formula, symmetry, theory, average distance d_avg from Hf to the 3 nearest atoms [angstrom]
HfTa3C2, C2/m, r²SCAN, 2.244
Hf3Zr5O4, Imm2, r²SCAN, 2.243